Computed values

Formula	Functional	Ge-H distance (broken bond, in the product) [Å]	Ge-H Mayer bond order (broken bond, in the product)	Ir-Ge distance (new bond in the product) [Å]	Ir-Ge Mayer bond order (new bond in the product)	Ir-H distance (new bond in the product) [Å]	Ir-H Mayer bond order (new bond in the product)
gas-phase oxidative addition Ir(MeCp) + GeH4 → IrH(GeH3)(MeCp)	ωB97X-D3(BJ)	2.71	0.05	2.42	0.94	1.61	0.90